{"formula": "PbMgSSe", "sg": "#12", "xc": "GLLB-SC", "calculated energy band gap [eV]": 3.07}
{"formula": "Co8Sn", "sg": "#139", "xc": "HSE03", "calculated energy band gap [eV]": 0.00}
{"formula": "MgPd5", "sg": "#65", "case": "(001) biaxial strain, ε_∥ = +2.4%, ε_⊥ = 0", "xc": "HSE", "calculated energy band gap [eV]": 0.00}
{"formula": "Ba2Ca2GaSn", "sg": "#2", "xc": "r²SCAN-L", "calculated energy band gap [eV]": 0.00}
{"formula": "In2Ga4PAs5", "sg": "Pmm2", "case": "-3.6% uniaxial strain along [001]", "xc": "GGA-PBEsol", "calculated energy band gap [eV]": 0.20}
{"formula": "BaLaCu2Ge2", "sg": "#164", "xc": "HSE", "calculated energy band gap [eV]": 0.00}
{"formula": "Co9Al2Ga", "sg": "#71", "xc": "HSEsol", "remark": "doubtful: the cell isn't fully relaxed", "calculated energy band gap [eV]": 0.00}
{"formula": "Sr2H4SeS3", "sg": "#8", "case": "-1% strain applied along the [001] axis", "xc": "evGW0@PBEsol", "calculated energy band gap [eV]": 5.47}
{"formula": "Zr2Zn2AlIn3", "sg": "Fmmm", "xc": "HSE", "calculated energy band gap [eV]": 0.00}
{"formula": "Pb2SnSSe2", "sg": "#164", "case": "under biaxial strain of -1% in the (10-10) plane", "xc": "r²SCAN", "remark": "doubtful: the gap is so narrow that the bands may be crossed or inverted", "calculated energy band gap [eV]": 0.11}
{"formula": "CdHfN2", "sg": "#166", "case": "under biaxial strain of -0.8% in the (0001) plane", "xc": "HSE", "calculated energy band gap [eV]": 2.88}
{"formula": "ordered BeZn0.5Hg0.5S2", "sg": "#111", "case": "under biaxial strain of -0.5% in the (001) plane", "xc": "AK13", "calculated energy band gap [eV]": 2.73}